Calculated properties

Within r²SCAN, GdGeKTe4 [P21] is found to have a ρ of 5.10 g/cc, a decomposition energy (negative if stable) of 22 meV per atom and an atomization energy per atom of 3.49 eV atom⁻¹.

Ga2Ir2Li5 [P-3m1] was studied in r²SCAN, where its ρ equals 7.16 g/cc and its atomization energy per atom equals 3.44 eV atom⁻¹.

Within r²SCAN+U, layered LiO2V [R-3m] is found to have a ρ of 4.17 g/cc and a decomposition energy (negative if stable) of -38 meV per atom. In experiments on it, the density is 4.4 g/cm³.

Within r²SCAN, CoSSe [Pmn21] is found to have a ρ of 5.92 g/cc, a decomposition energy (negative if stable) of 22 meV per atom, an atomization energy per atom of 3.78 eV atom⁻¹ and a DOS at E_F of 0.29 per eV per atom.

Li3Tm [Fm-3m] was studied in GGA-PBE, where its ρ equals 3.47 g/cc, its decomposition energy (negative if stable) equals 234 meV per atom and its DOS at E_F equals 1.09 per eV per atom.

Cd2Rb5Tl11 [Amm2] was studied in r²SCAN+rVV10, where its ρ equals 7.59 g/cc, its decomposition energy (negative if stable) equals -20 meV per atom, its atomization energy per atom equals 1.97 eV atom⁻¹ and its DOS at E_F equals 0.18 per eV per atom.

CaCsPS4 [P21] was studied in GGA-PBE, where its ρ equals 2.74 g/cc, its decomposition energy (negative if stable) equals -37 meV per atom and its atomization energy per atom equals 3.79 eV atom⁻¹.

Within r²SCAN, GaRhTi [P63/mmc] is found to have a ρ of 8.32 g/cc, a decomposition energy (negative if stable) of 50 meV per atom, an atomization energy per atom of 5.08 eV atom⁻¹ and a DOS at E_F of 0.35 per eV per atom.